| Compound | Space group | System | Functional | Remark | Result |
|---|---|---|---|---|---|
| clean (0001) surface of ruthenium | - | band of the Si-C stretch of CH3 bonded to Si (one mode per cell) at the reacting site after the step SiHMe3 → SiMe3* + H*, computational cell 1.0 nm² in area | PBEsol | the product may have lower forms | mean length of the stretching bonds 1.891 Å |
| a-InZnO (In:Zn = 1:5) | - | O atom (bonded to 2 In and 2 Zn; 3.70 Å from the defect) at an O vacancy (charge +2; the missing O was bonded to 4 Zn; nearest metals Zn at 1.9 Å, Zn at 1.9 Å, Zn at 2.1 Å, Zn at 2.3 Å and Zn at 3.4 Å) | HSE06 on r²SCAN geometries | such values missed their lab check; a learned potential made the glass; includes a lasting rearrangement of the glass | quadrupole coupling C_Q of ¹⁷O -2.51 MHz |
| hydroxyl-terminated hexagonal La2O3(0001) with a surface OH density of 10.0 nm⁻² | - | F atom (in F5W; bonded to W; F-W 1.90 Å; one of 2 alike) of the adsorbed product of the step O-H* + WF6 → O-WF5* + HF, adsorption density 0.83 nm⁻² | HSE06 ΔSCF on r²SCAN+rVV10 geometries | its lab check passed, but had no case like this; one of several forms of this termination; the surface is metastable, as it has a lower form; the product may have lower forms; a little less sure, as it converged slowly | core-level F 1s binding energy (from the vacuum level of the adsorbate-free surface, calibrated to one measured line) 687.70 eV |
| a-InZnO (In:Zn = 1:3) | - | In atom (bonded to 5 O and 1 H; to 6 O without the defect; 2.20 Å from the defect) at an O vacancy holding one H (charge +1; as H on metal; the missing O was bonded to 1 In and 3 Zn; nearest metals Zn at 1.7 Å, Zn at 2.2 Å, In at 2.2 Å, Zn at 2.5 Å and Zn at 3.2 Å) | r2SCAN | not checked against measurements; a learned potential made the glass; without the cell's charged background, about 0.2 eV higher per unit of positive charge; with the core hole its sign may differ | initial-state In 1s binding-energy shift (relative to its element's mean in the defect-free film) 0.70 eV; initial-state In 1s binding-energy shift (relative to the same atom without the defect) 0.51 eV |
| diamond cubic Si | Fd-3m | Bi_Si-Se_Si complex, charge 0, spin 1/2, about C3v symmetry, nucleus: Bi with 3 Si at 2.62 to 2.63 Å and 1 Se at 3.16 Å, part of the defect, 3.86 Å from the atom with the most spin | HSE06 | probably depends on the cell's size; rough, as it's sensitive to the k-mesh; the isotropic part lacks core polarization | principal ²⁰⁹Bi hyperfine value (smallest in size) 233 MHz; principal ²⁰⁹Bi hyperfine value (middle in size) 233 MHz; principal ²⁰⁹Bi hyperfine value (largest in size) 238 MHz |
| ligand substitution reaction [Fe(C3H4N2)2(H2O)4]³⁺ + C3H4N2 → [Fe(C3H4N2)3(H2O)3]³⁺ + H2O in water | - | ligand, in any protonation state: imidazole | PBE0-D3(BJ)/SMD//B3LYP-D4 with no outer waters | the same calculation in ωB97M-V/SMD missed its lab check; the method's mean absolute error on like measurements is 10.0 log units | log10 of the binding constant at 25 °C 5.7 |
| antiferrodistortive SrTiO3 | - | Zn_Ti, charge -1, spin 1/2, about C1 symmetry, nucleus: Ti with 6 O at 1.86 to 2.04 Å, 1.96 Å from the atom with the most spin | DD-PBE0 on HSE06 geometries | this charge is never the stable one; some of the distortion may be the host's own | isotropic ⁴⁷Ti hyperfine coupling a 3.96 MHz; axial ⁴⁷Ti hyperfine coupling b (A∥ = a + 2b) 0.19 MHz; quadrupole coupling eQVzz/h of ⁴⁷Ti 21.9 MHz; net spin on the atom (in its Voronoi cell) -0.032 electrons |
| a-InZnO (In:Zn = 1:1) | - | In atom (bonded to 5 O at 2.05 to 2.32 Å), quenched, defect-free, sample ID 6 | HSE06 on r²SCAN geometries | such values missed their lab check, which had only other elements; a learned potential made the glass | quadrupole coupling C_Q of ¹¹⁵In 255 MHz |
| O vacancy with 2 added H atoms near the monoclinic HfO2(001)/amorphous SiO2 interface | - | d = 5.9 Å from interface 1 into m-HfO2 | r2SCAN | one site in one model; the passivant doesn't stay bonded at the defect; its depth differs with its charge; the same calculation in HSE06 missed its lab check | transition level above valence band of monoclinic HfO2 (+4/+2) 0.94 eV |
| isolated neutral Re–Tl diatomic system | - | lowest state found, V(r)/(Z_1Z_2e²/4πε_0r) | scalar-relativistic r²SCAN | not checked against measurements | screening function (0.45 Å apart) 0.0410; screening function (0.5 Å apart) 0.0317; screening function (0.6 Å apart) 0.0196; screening function (0.7 Å apart) 0.0127; screening function (0.8 Å apart) 0.00846; screening function (0.9 Å apart) 0.00573 |
| H3O⁺-assisted hydrolysis of In(OH)2(H2O)–AsH2 (a cluster mimicking InAs) at the In–As bond in water | - | 1 extra explicit H2O, etchant concentration 1 mol/L, hydrolytic mechanism | ωB97M-V/SMD//B3LYP-D4 | this method missed its lab check; in ωB97M-V/SMD it lies below a neighboring minimum, so is no barrier from that side; includes the metal's uptake of water; the metal may hold too few waters; with so few waters the separated reactants lie too high, so the etchant seems too reactive | Gibbs energy of the second transition state relative to the separated reactants (In-As breaks, 25 °C) 2.7 kJ/mol |
| a-GaZnO (Ga:Zn = 2:1) | - | O atom (of a hydroxyl; neighbours Ga at 1.86 Å (which has 4 O), Zn at 1.93 Å (4 O); H at 1.001 Å; 1.0 Å from the defect) at interstitial H (charge +1; as a hydroxyl; nearest metals Zn at 2.3 Å, Ga at 2.4 Å, Zn at 2.6 Å, Zn at 2.8 Å and Ga at 3.1 Å), 1 eV line broadening, absolute energy scale set by the measured peak of ZnO | r²SCAN with a full core hole | such values missed their lab check; a learned potential made the glass | onset of the O K-edge absorption (where the cross-section reaches 0.25 Mb) 533.96 eV; centroid of the O K-edge absorption (over 528 to 548 eV) 539.88 eV; peak energy of the O K-edge absorption (the only peak) 540.0 eV |